SiH2CH3 adsorbed on Mo/Si-terminated tetragonal MoSi2(110)
functional: rev-vdW-DF2
remark: this method missed its lab check
formation energy relative to CH4(g), SiH4(g) and H2(g): -0.86 eV

C2H5 adsorbed on Si-terminated ZrSi2(021) (axes c < a < b)
functional: optB88-vdW//rev-vdW-DF2
remark: the same calculation in rev-vdW-DF2 missed its lab check
formation energy with CH4(g) and H2(g) as reference states: 0.27 eV

an O vacancy near the interface of Al2O3 on Al0.25Ga0.75N(0001), 3.9 Å into the amorphous Al2O3 from interface 2, the N face, (000-1), of Al0.25Ga0.75N against Al2O3, at a site bonded to 4 Al, Fermi level at the VBM of Al0.25Ga0.75N, against O2 molecules
functional: HISS
remark: one site in one model; a lower structure may be missing; not checked against measurements
E_form(q = +2): -1.88 eV

BH(ads) on Ru(10-11)
functional: RPBE//rev-vdW-DF2
remark: the same calculation in rev-vdW-DF2 missed its lab check
formation energy with BH3(g) and H2(g) as reference states: -2.09 eV

TaBr2 adsorbed on Si-terminated TaSi2(10-12)
functional: optB88-vdW//rev-vdW-DF2
remark: the same calculation in rev-vdW-DF2 missed its lab check
energy of formation from Ta(s), HBr(g) and H2(g): -3.19 eV

V_O defect in the interface region of a-Al2O3 on a-InGaZnO4, at a depth of 4.2 Å in amorphous Al2O3 from interface 2, 3-fold coordinated by Al, EF = E_VBM of a-InGaZnO4, relative to molecular O2
functional: HISS
remark: one site in one model; not converged with the cell's size; not checked against measurements
E_form(q = 0): 6.88 eV

CH3NCH(ads) on Mo(321)
functional: r²SCAN+rVV10//rev-vdW-DF2
remark: the same calculation in rev-vdW-DF2 missed its lab check
formation energy relative to CH4(g), NH3(g) and H2(g): 0.87 eV

SiClOH* on Si-terminated t-WSi2(112)
functional: RPBE//rev-vdW-DF2
remark: the same calculation in rev-vdW-DF2 missed its lab check
formation energy ΔEf with respect to gaseous H2O, SiH4, HCl and H2: -1.52 eV